Computed values

Within PBE+D3(BJ), a sheet of ZrTiP2Cl2 (Pmm2) (1 layer) is found to have a near-Fermi-level density of states (DOS, window half-width ≈ 0.2 eV) of 0.141 states/eV per atom. ZrTi₄N₅ (#87) was studied in PBEsol, where its near-Fermi-level density of states (DOS, window half-width ≈ 0.2 eV) equals 0.429 states/eV per atom, its GH equals 180.1 GPa, its Young's modulus (Voigt–Reuss–Hill average) equals 446.8 GPa, its elastic stiffness constant C11 equals 572.9 GPa, its elastic stiffness constant C12 equals 153.9 GPa and its elastic stiffness constant C13 equals 131.8 GPa. An ultrathin sheet of NbWS₄ (#51) (1 layer) was studied in LDA, where its near-Fermi-level density of states (DOS, window half-width ≈ 0.2 eV) equals 0.463 states/eV per atom. The (110) surface of rock-salt LaSe (Fm-3m) (12.8 Å film) was studied in PBEsol, where its near-Fermi-level density of states (DOS, window half-width ≈ 0.2 eV) equals 0.612 states/eV per atom. Within PBEsol, TaNb₂C₃ (#71) is found to have a near-Fermi-level density of states (DOS, window half-width ≈ 0.2 eV) of 0.333 states/eV per atom. The (0001) surface of Ti3N2 (R-3c) (4.8 Å film) was studied in BLYP, where its near-Fermi-level density of states (DOS, window half-width ≈ 0.2 eV) equals 0.954 states/eV per atom. Within LDA, the (0001) surface of SnGe (P-6m2) (14.4 Å film, hydrogen-capped) is found to have a near-Fermi-level density of states (DOS, window half-width ≈ 0.2 eV) of 0.019 states/eV per atom and a surface energy γ relative to the bulk crystal and gas-phase H₂ of 0.292 J/m2. A (101) film of NiFe (about 10 Å thick ({111} on the underlying cubic axes), with Mn for the outermost Fe) was studied in PBE, where its near-Fermi-level density of states (DOS, window half-width ≈ 0.2 eV) equals 0.748 states/eV per atom, its spin polarization P close to the Fermi level equals -41.80 % and its largest on-site spin moment equals 3.428 Bohr magnetons.